Within WC, RbCrTeS (#8) is found to have a calculated band gap E_g of 0.74 eV.
InAlN2 (P3m1) (at 7.5 GPa) was studied in hybrid DFT (HSE06), where its calculated band gap E_g equals 2.31 eV. When Al0.5In0.5N (alloy, wurtzite, P63mc) is measured, the optical gap is 2.56 eV (film, sputtered on sapphire, degenerate n-type 10^20-10^21 cm-3, Burstein-Moss shifted).
Within DFT (r2SCAN), NbTaW2Mo4 (P4/mmm) is found to have a calculated band gap E_g of 0.00 eV.
B4N2AsP (#6) (at p = 1.5 GPa) was studied in AM05, where its calculated band gap E_g equals 0.00 eV.